DFT-r2SCAN run on Fr2Na3H5 (C2/m) finished: hole mass (at 9° from the normal to the ab plane) = 2.1 m_e, hole mass (at 9° from a) = 4.5 m_e, hole mass (along b) = 5.1 m_e